Simulation summary

According to PBEsol, C2CuK2O6 (space group Fdd2) (at 6 GPa) (remark: doubtful) has an average electron effective mass of 8.78 mₑ.

According to rVV10, C6H6N2O2Te (space group P-1) (+2% biaxial strain in the (001) plane) has an average electron effective mass of 1.94 mₑ.

At the HISS+SOC level, C6H12N2O4Sn (space group C2/c) (remark: doubtful) shows an average electron effective mass of 8.69 mₑ.

According to PBEsol, Cl3NaSn (space group Cm) has an average electron effective mass of 0.76 mₑ.

According to PBEsol, ZnTiBr6 (space group Fm-3m) has an average electron effective mass of 0.36 mₑ.

According to r²SCAN, BaMgOSb2Sr2 (space group I4mm) has an average electron effective mass of 0.15 mₑ.

According to PBEsol, MgPb2Te4Zn (space group Pmm2) has an average electron effective mass of 0.28 mₑ.

According to HSE06+D3, C8H4N2S2 (space group P2_1/c) (at 3 GPa) (remark: doubtful) has an average electron effective mass of 4.16 mₑ.

According to r²SCAN, GeKP (space group P6_3mc) has an average electron effective mass of 0.31 mₑ.

According to rSCAN, Mg2YAsO6 (space group R3) has an average electron effective mass of 0.52 mₑ.

At the r²SCAN level, Sr2CdZnO2Se2 (space group P3m1) (on the lattice of Sr2CdZnO2S2) shows an average electron effective mass of 0.23 mₑ.

Measurements on unstrained InS (orthorhombic, Pnnm) find an electron mass of 0.4 m_e. At the GLLB-SC level, InS (space group Pnnm) (+1.5% uniaxial strain along [100]) shows an average electron effective mass of 0.57 mₑ.

At the SCAN level, F6GeMg (space group P-31c) shows an average electron effective mass of 0.62 mₑ.

At the r²SCAN level, AgAsCuO3 (space group Pc) shows an average electron effective mass of 2.01 mₑ.

At the rev-vdW-DF2 level, F (space group Fmmm) (at 4 GPa) shows an average electron effective mass of 1.20 mₑ.

At the HSE06 level, BeHg3S4 (space group P-43m) (-1.2% biaxial strain in the (001) plane) shows an average electron effective mass of 0.14 mₑ.